Compound, Symmetry, System, Method, Remark, Result
Ti9MnGe7, "P1, No. 1", mid pair, HSEsol, -, density of states within about 0.4 eV of the Fermi level 0.447 states/eV per atom; spin polarisation near the Fermi level 2.04 %; net spin moment of the cell 4.706 μB; largest spin moment on one atom 3.940 μB
ZrCuGa, F-43m, "Ti substituting for Zr, 1 in 8", r²SCAN-L, -, density of states within about 0.4 eV of the Fermi level 0.239 states/eV per atom
Cu2GeS3 (copper germanium sulfide), "Imm2, No. 44", "Sn incorporated on the S sublattice (next to 2 Cu and 2 Ge), 1 in every 15 substituted", r2SCAN, "doubtful: the average over energy may be far from the value at the Fermi level itself, and can even change the other way", density of states within about 0.4 eV of the Fermi level 0.161 states/eV per atom
Ti2FeIr2PdAl2, P-4m2, "neutral Ti-on-Ir antisite (14-fold site), 32-atom cell", mBEEF, -, density of states within about 0.4 eV of the Fermi level 0.365 states/eV per atom; spin polarisation near the Fermi level 21.12 %; net spin moment of the cell 4.679 μB; largest spin moment on one atom 1.689 μB
Y4AuAsSe2, "P2/m, No. 10", "neutral vacancy on the Au sublattice, simulation box of 32 atoms", HSE12s, -, density of states within about 0.4 eV of the Fermi level 0.449 states/eV per atom
Pt2NiGa, "P4/mmm, No. 123", -, HSE12, -, density of states within about 0.4 eV of the Fermi level 0.567 states/eV per atom
W2TiMoSi4, "Pmm2, No. 25", "Cr incorporated on the W sublattice (site 3 of 4), 1 in every 8 substituted", r2SCAN, -, density of states within about 0.4 eV of the Fermi level 0.494 states/eV per atom
Mg2Ge (magnesium germanide), "P31m, No. 157", "neutral interstitial H, simulation box of 27 atoms", rev-vdW-DF2, -, density of states within about 0.4 eV of the Fermi level 0.212 states/eV per atom
Zr4Ti2NbN7, "R-3m, No. 166", -, PBEsol, -, density of states within about 0.4 eV of the Fermi level 0.381 states/eV per atom; shear modulus (Hill average) 165.3 GPa; Young's modulus (Hill average) 415.0 GPa; elastic constant C11 484.3 GPa; elastic constant C12 158.8 GPa; elastic constant C13 199.6 GPa
Sc7Si2Te2, Imm2, -, rev-vdW-DF2, -, density of states within about 0.4 eV of the Fermi level 1.025 states/eV per atom
MgScAu2Si2, "P-6m2, No. 187", -, HSE06, -, density of states within about 0.4 eV of the Fermi level 0.252 states/eV per atom
RuIrS4, "P21/c, No. 14", -, optB88-vdW, -, density of states within about 0.4 eV of the Fermi level 0.521 states/eV per atom
ZrNi2Si2, "I4/mmm, No. 139", "Co incorporated on the Si sublattice, 1 in every 10 substituted", BEEF-vdW, -, density of states within about 0.4 eV of the Fermi level 0.688 states/eV per atom
CaIrO3 (calcium iridate), "P6322, No. 182", -, optB88-vdW, -, density of states within about 0.4 eV of the Fermi level 0.470 states/eV per atom
Si5C, "Cmc21, No. 36", "neutral vacancy on the Si sublattice (site 5 of 5), simulation box of 60 atoms", BEEF-vdW, -, density of states within about 0.4 eV of the Fermi level 0.073 states/eV per atom
VS2 (vanadium disulfide), "Cmcm, No. 63", -, r²SCAN+D3(BJ), -, density of states within about 0.4 eV of the Fermi level 0.274 states/eV per atom; spin polarisation near the Fermi level -52.46 %; largest spin moment on one atom 0.947 μB